{"formula": "reaction Ru(cymene)(tmm)* → Ru(cymene)* + tmm* on Ru(0001) precovered with 5.0 O per nm²", "case": "1.59 nm² cell, cymene: p-cymene, tmm: trimethylenemethane", "xc": "harmonic transition-state theory on rev-vdW-DF2", "remark": "this method missed its lab check on clean surfaces' barriers; the path may rise further; any barrier to entering the layer is left out; only an estimate, as no saddle converged; may be too fast, as any rise to the separated fragments isn't counted", "base-10 logarithm of the reaction probability per incident gas molecule at 300 °C, if not blocked by the layer": -3.4}
{"formula": "the reaction Ir(hfac)(CO)2* → Ir(hfac)(CO)* + CO* on Ir(111) precovered with 5.6 NH per nm²", "case": "1.61 nm² cell, hfac: hexafluoroacetylacetonate", "xc": "harmonic transition-state theory on r2SCAN+rVV10//rev-vdW-DF2", "remark": "the same calculation in rev-vdW-DF2 missed its lab check on clean surfaces' barriers; the layer has a lower arrangement that the search missed; the barrier may be too high, as the path starts above the reactants' lowest state; counts from the reactant's rearranged layer; the top may be too high, as its layer is in a higher form than the reactant's; the search may have missed a lower arrangement of the layer; may be too fast, as any rise to the separated fragments isn't counted", "base-10 logarithm of the reaction probability per incident gas molecule at 300 °C, if not blocked by the layer": 0.0}
{"formula": "reaction Rh(C2H4)2(Cp)* → Rh(cyclo[CCHCHCHCH])(C2H4)2* + H* on Rh(211) precovered with 7.9 O per nm²", "case": "1.78 nm² cell", "xc": "harmonic transition-state theory on RPBE//rev-vdW-DF2", "remark": "the barrier may be too high, as the path starts above the reactants' lowest state; may be too fast, as any rise to the separated fragments isn't counted", "base-10 logarithm of the reaction probability per incident gas molecule at 300 °C, if not blocked by the layer": -35.3}
{"formula": "MoH2Cp2* → MoH2(Cp)* + (Cp)* on Mo(110) precovered with 11.4 O per nm²", "case": "1.75 nm² cell", "xc": "harmonic transition-state theory on RPBE//rev-vdW-DF2", "remark": "the layer has a lower arrangement that the search missed; the barrier may be far too high, as the path may not begin at the reactant's lowest pose; the saddle has no imaginary mode on a rigid slab; the layer rearranges into a higher form than its reference, and a lower one may exist; may be too fast, as any rise to the separated fragments isn't counted", "base-10 logarithm of the reaction probability per incident gas molecule at 300 °C, if not blocked by the layer": -16.2}